First-principles data

| crystal | space group | system | method | remark | result |
|---|---|---|---|---|---|
| Nb4S3Se5 | P3m1 | +3% biaxial strain in the (0001) plane, other dimensions held | GFN1-xTB (tight binding) | - | energy relative to the unstrained cell 13.34 meV/atom; mean in-plane stress, positive in tension 3.679 GPa |
| Sr4CuCoN4 | C2/m | +0.5% biaxial strain in the (001) plane | GGA-PBEsol | - | energy relative to the unstrained cell 0.304 meV/atom |
| CdZnSi₂O₆ | Cm, no. 8 | under biaxial strain of +1.5% in the (010) plane, other dimensions fixed | PET-OMat-S (machine-learned potential) | - | energy relative to the unstrained cell 5.812 meV/atom; mean in-plane stress, positive in tension 5.981 GPa |
| BaCaMg2Zn2 | Amm2 | +2% biaxial strain in the (100) plane | MACE-MPA-0 (machine-learned potential) | - | energy relative to the unstrained cell 3.090 meV/atom; mean in-plane stress, positive in tension 0.904 GPa |
| stannite Cu2CdSnSe4 | I-42m | +2% biaxial strain in the (001) plane | CHGNet 0.3.0 (machine-learned potential) | - | energy relative to the unstrained cell 0.686 meV/atom; mean in-plane stress, positive in tension 0.271 GPa |
| Ga₃NO₃ | P6₃/m, no. 176 | -2.4% equibiaxial strain in (101̄0) | GFN1-xTB (tight binding) | - | energy relative to the unstrained cell 7.653 meV/atom; mean in-plane stress, positive in tension -3.672 GPa |
| PbSb2O6-type strontium metaantimonate | - | +3% equibiaxial strain in (0001) | PBE+D3(BJ) | - | energy relative to the unstrained cell 20.35 meV/atom; mean in-plane stress, positive in tension 7.066 GPa |
| Zr₂GeSiO₈ | I4̄, no. 82 | +1.2% strain applied along the [110] axis | GGA-PBE | - | energy relative to the unstrained cell 1.236 meV/atom; uniaxial stress, positive in tension 3.346 GPa |
| hcp copper | - | under biaxial strain of +1.6% in the (0001) plane, other dimensions fixed | MEAM (force field) | - | energy relative to the unstrained cell 6.049 meV/atom; mean in-plane stress, positive in tension 4.886 GPa |
| BST50 | Pmm2, no. 25 | under biaxial strain of +1% in the (100) plane, other dimensions fixed | GGA-PBEsol | - | energy relative to the unstrained cell 2.183 meV/atom; mean in-plane stress, positive in tension 3.117 GPa |
| Ti₂CN | P3̄m1, no. 164 | +2.25% axial strain along [0001] at fixed cross-section | MACE-MPA-0 (machine-learned potential) | - | energy relative to the unstrained cell 7.836 meV/atom; uniaxial stress, positive in tension 11.08 GPa |
| tin silicide SnSi₃ | R3m, no. 160 | +3% axial strain along [0001] at fixed cross-section | GFN1-xTB (tight binding) | - | energy relative to the unstrained cell 9.264 meV/atom; uniaxial stress, positive in tension 3.965 GPa |
| magnesium zinc tin oxide MgZnSnO₄ | Imma, no. 74 | +0.8% equibiaxial strain in (001) | rigid-ion Morse (force field) | - | energy relative to the unstrained cell 0.360 meV/atom; mean in-plane stress, positive in tension 0.591 GPa |
| Mo-W compound Mo₇W | Im3̄m, no. 229 | -2% strain applied along the [001] axis | EAM (force field) | - | energy relative to the unstrained cell 7.438 meV/atom; uniaxial stress, positive in tension -7.524 GPa |
| calcium tin zinc oxide CaSn₂ZnO₄ | I4mm, no. 107 | under biaxial strain of +2% in the (001) plane, other dimensions fixed | PET-OMAD-S+D3(BJ) (machine-learned potential) | - | energy relative to the unstrained cell 6.556 meV/atom; mean in-plane stress, positive in tension 3.024 GPa |
| titanium molybdenum nitride TiMoN₂ | P6̄, no. 174 | -1% strain applied along the [112̄0] axis | GGA-PBE | - | energy relative to the unstrained cell 1.169 meV/atom; uniaxial stress, positive in tension -3.451 GPa |
| Pb-Bi compound Pb₁₁Bi | Pmm2, no. 25 | +1.6% strain applied along the [001] axis | optB88-vdW | doubtful: the k-mesh, or the interpolation on it, may be too coarse | energy relative to the unstrained cell 1.343 meV/atom; uniaxial stress, positive in tension 0.723 GPa |
| MgCNi₃ | Pm3̄m, no. 221 | under biaxial strain of -2.4% in the (001) plane, other dimensions fixed | SevenNet-0 (machine-learned potential) | - | energy relative to the unstrained cell 14.85 meV/atom; mean in-plane stress, positive in tension -9.719 GPa |
| La2MnSnO6 | C2/m | +1% uniaxial strain along [100] | PET-OMat-S (machine-learned potential) | - | energy relative to the unstrained cell 0.561 meV/atom; uniaxial stress, positive in tension 1.282 GPa |
| SnGeO₃ | C2/m, no. 12 | +0.75% equibiaxial strain in (001) | PET-OMat-S+D3(BJ) (machine-learned potential) | - | energy relative to the unstrained cell 0.889 meV/atom; mean in-plane stress, positive in tension 1.396 GPa |
| GeSi2N4 | Pm | +3% uniaxial strain along [100], other dimensions held | GGA-PBEsol | doubtful | energy relative to the unstrained cell 10.75 meV/atom |
| Ni-Ga-Bi compound Ni₂GaBi | Pmn2₁, no. 31 | +1.5% strain applied along the [001] axis | SevenNet-l3i5 (machine-learned potential) | - | energy relative to the unstrained cell 0.618 meV/atom; uniaxial stress, positive in tension 0.789 GPa |
| Si₃C₂Ge | I4̄m2, no. 119 | -1.5% equibiaxial strain in (001) | PET-OMAD-S (machine-learned potential) | - | energy relative to the unstrained cell 4.028 meV/atom; mean in-plane stress, positive in tension -3.342 GPa |
| Al3GaS6 | R3 | +1.5% uniaxial strain along [0001] | MACE-MPA-0 (machine-learned potential) | - | energy relative to the unstrained cell 1.736 meV/atom; uniaxial stress, positive in tension 2.084 GPa |